First-principles data

Calculations on the bound Ar–vacancy pair, with the vacancy on the Al site, in OsAl (No. 221) (Ar coordinated by 7 Al and 4 Os, one Os displaced from its lattice site onto the Al sublattice) with RPBE on rescaled r2SCAN geometries (remark: not checked against measurements; the small cell strains the interstitial, raising its energy; the lone vacancy reconstructs, with one Os atom moved from its own site to a site of Al) yield a ZPE-uncorrected E_bind(Ar_i–vacancy) with attraction taken as positive of 5.95 eV and an E_b(Ar–vacancy) for interstitial Ar (positive = bound, incl. r²SCAN ZPE) of 5.96 eV.